At the HSE level, positive charge carriers (holes) in tetragonal SmVO4 (I41/a, No. 88) shows a Seebeck coefficient at 900 K (doping 1e+18 per cm³) of 855 μV/K, a Seebeck coefficient at 900 K (doping 1e+19 per cm³) of 657 μV/K, a Seebeck coefficient at 900 K (doping 1e+20 per cm³) of 458 μV/K and a Seebeck coefficient at 900 K (doping 1e+21 per cm³) of 261 μV/K.

At the r2SCAN + SOC level, positive charge carriers (holes) in alpha-FeP4 (P21/c, No. 14) (remark: The undoped crystal's own electrons and holes change the coefficient by 10 μV/K or more up to 10¹⁸ per cm³ at 900 K, and the second set's often at heavier doping and lower temperature too. Those values hang on the gap, and on giving electrons and holes the same relaxation time. r2SCAN usually makes a gap too narrow) shows a Seebeck coefficient at 900 K (doping 1e+18 per cm³) of 583 μV/K, a Seebeck coefficient at 900 K (doping 1e+19 per cm³) of 560 μV/K, a Seebeck coefficient at 900 K (doping 1e+20 per cm³) of 366 μV/K and a Seebeck coefficient at 900 K (doping 1e+21 per cm³) of 176 μV/K.

According to HSE06 + SOC, electrons as charge carriers in tetragonal Sr2CuInO3S (P4/nmm, No. 129) has a Seebeck coefficient at 900 K (doping 1e+18 per cm³) of -469 μV/K, a Seebeck coefficient at 900 K (doping 1e+19 per cm³) of -274 μV/K and a Seebeck coefficient at 900 K (doping 1e+20 per cm³) of -104 μV/K.

According to r2SCAN + SOC, electrons as charge carriers in rhombohedral Al6C3N2 (R-3m, No. 166) (remark: The undoped crystal's own electrons and holes change the coefficient by 10 μV/K or more up to 10²⁰ per cm³ at 300 K, up to 10²⁰ at 600 K and up to 10²⁰ at 900 K, and the second set's often at heavier doping and lower temperature too. Those values hang on the gap, and on giving electrons and holes the same relaxation time. r2SCAN can close a real gap. HSE06 gives these bands a gap of 0.40 eV) has a Seebeck coefficient at 900 K (doping 1e+18 per cm³) of -75 μV/K, a Seebeck coefficient at 900 K (doping 1e+19 per cm³) of -76 μV/K, a Seebeck coefficient at 900 K (doping 1e+20 per cm³) of -85 μV/K and a Seebeck coefficient at 900 K (doping 1e+21 per cm³) of -61 μV/K.

According to HSE06 + SOC, positive charge carriers (holes) in cubic PdSb2 (Pa-3, No. 205) has a Seebeck coefficient at 900 K (doping 1e+18 per cm³) of 30 μV/K, a Seebeck coefficient at 900 K (doping 1e+19 per cm³) of 30 μV/K, a Seebeck coefficient at 900 K (doping 1e+20 per cm³) of 31 μV/K and a Seebeck coefficient at 900 K (doping 1e+21 per cm³) of 33 μV/K.

At the r2SCAN + SOC level, electrons as charge carriers in triclinic C6H6AgClN4O4 (P-1, No. 2) shows a Seebeck coefficient at 900 K (doping 1e+18 per cm³) of -760 μV/K, a Seebeck coefficient at 900 K (doping 1e+19 per cm³) of -562 μV/K, a Seebeck coefficient at 900 K (doping 1e+20 per cm³) of -363 μV/K and a Seebeck coefficient at 900 K (doping 1e+21 per cm³) of -160 μV/K.

At the r2SCAN + SOC level, positive charge carriers (holes) in tetragonal LaZnSbO (P4/nmm, No. 129) (remark: The undoped crystal's own electrons and holes change the coefficient by 10 μV/K or more up to 10¹⁹ per cm³ at 300 K, up to 10²⁰ at 600 K and up to 10²⁰ at 900 K, and the second set's often at heavier doping and lower temperature too. Those values, of which some even have their sign reversed, hang on the gap, and on giving electrons and holes the same relaxation time. r2SCAN can close a real gap. HSE06 gives these bands a gap of 0.36 eV) shows a Seebeck coefficient at 900 K (doping 1e+18 per cm³) of -31 μV/K, a Seebeck coefficient at 900 K (doping 1e+19 per cm³) of -12 μV/K, a Seebeck coefficient at 900 K (doping 1e+20 per cm³) of 132 μV/K and a Seebeck coefficient at 900 K (doping 1e+21 per cm³) of 97 μV/K.

According to r2SCAN + SOC, holes in alpha-KHF2 (I4/mcm) (remark: The holes are so heavy that they may hop rather than move in bands, which the calculation assumes) has a Seebeck coefficient at 900 K (doping 1e+18 per cm³) of 941 μV/K, a Seebeck coefficient at 900 K (doping 1e+19 per cm³) of 743 μV/K, a Seebeck coefficient at 900 K (doping 1e+20 per cm³) of 544 μV/K and a Seebeck coefficient at 900 K (doping 1e+21 per cm³) of 346 μV/K.

According to HSE06 + SOC, electrons as charge carriers in monoclinic Zn3GeF8 (Cm, No. 8) has a Seebeck coefficient at 900 K (doping 1e+18 per cm³) of -719 μV/K, a Seebeck coefficient at 900 K (doping 1e+19 per cm³) of -520 μV/K, a Seebeck coefficient at 900 K (doping 1e+20 per cm³) of -323 μV/K and a Seebeck coefficient at 900 K (doping 1e+21 per cm³) of -129 μV/K.

At the r2SCAN + SOC level, positive charge carriers (holes) in monoclinic CaLa2PdO6 (P21/c, No. 14) shows a Seebeck coefficient at 900 K (doping 1e+18 per cm³) of 832 μV/K, a Seebeck coefficient at 900 K (doping 1e+19 per cm³) of 634 μV/K, a Seebeck coefficient at 900 K (doping 1e+20 per cm³) of 435 μV/K and a Seebeck coefficient at 900 K (doping 1e+21 per cm³) of 238 μV/K.

According to r2SCAN + SOC, electrons as charge carriers in monoclinic GaAl2Te3 (C2/m, No. 12) has a Seebeck coefficient at 900 K (doping 1e+18 per cm³) of -697 μV/K, a Seebeck coefficient at 900 K (doping 1e+19 per cm³) of -499 μV/K, a Seebeck coefficient at 900 K (doping 1e+20 per cm³) of -304 μV/K and a Seebeck coefficient at 900 K (doping 1e+21 per cm³) of -128 μV/K.

At the HSE06 + SOC level, electrons as charge carriers in tetragonal BaSnF4 (P4/nmm, No. 129) shows a Seebeck coefficient at 900 K (doping 1e+18 per cm³) of -662 μV/K, a Seebeck coefficient at 900 K (doping 1e+19 per cm³) of -463 μV/K, a Seebeck coefficient at 900 K (doping 1e+20 per cm³) of -265 μV/K and a Seebeck coefficient at 900 K (doping 1e+21 per cm³) of -80 μV/K.

According to HSE06 + SOC, holes in CaO2 (C2/c) has a Seebeck coefficient at 900 K (doping 1e+18 per cm³) of 729 μV/K, a Seebeck coefficient at 900 K (doping 1e+19 per cm³) of 531 μV/K, a Seebeck coefficient at 900 K (doping 1e+20 per cm³) of 336 μV/K and a Seebeck coefficient at 900 K (doping 1e+21 per cm³) of 171 μV/K.

According to r2SCAN + SOC, electrons as charge carriers in monoclinic SrCrO4 (remark: The electrons are so heavy that they may hop rather than move in bands, which the calculation assumes) has a Seebeck coefficient at 900 K (doping 1e+18 per cm³) of -887 μV/K, a Seebeck coefficient at 900 K (doping 1e+19 per cm³) of -689 μV/K, a Seebeck coefficient at 900 K (doping 1e+20 per cm³) of -490 μV/K and a Seebeck coefficient at 900 K (doping 1e+21 per cm³) of -291 μV/K.

At the r2SCAN + SOC level, positive charge carriers (holes) in tetragonal YAsOSe2 (P4/nmm, No. 129) (remark: The undoped crystal's own electrons and holes change the coefficient by 10 μV/K or more up to 10¹⁸ per cm³ at 300 K, up to 10¹⁹ at 600 K and up to 10²⁰ at 900 K, and the second set's often at heavier doping and lower temperature too. Those values, of which some even have their sign reversed, hang on the gap, and on giving electrons and holes the same relaxation time. r2SCAN usually makes a gap too narrow) shows a Seebeck coefficient at 900 K (doping 1e+18 per cm³) of -55 μV/K, a Seebeck coefficient at 900 K (doping 1e+19 per cm³) of -34 μV/K, a Seebeck coefficient at 900 K (doping 1e+20 per cm³) of 94 μV/K and a Seebeck coefficient at 900 K (doping 1e+21 per cm³) of 128 μV/K.

According to HSE06 + SOC, electrons as charge carriers in orthorhombic RhPO4 (Imma, No. 74) has a Seebeck coefficient at 900 K (doping 1e+18 per cm³) of -752 μV/K, a Seebeck coefficient at 900 K (doping 1e+19 per cm³) of -554 μV/K, a Seebeck coefficient at 900 K (doping 1e+20 per cm³) of -355 μV/K and a Seebeck coefficient at 900 K (doping 1e+21 per cm³) of -155 μV/K.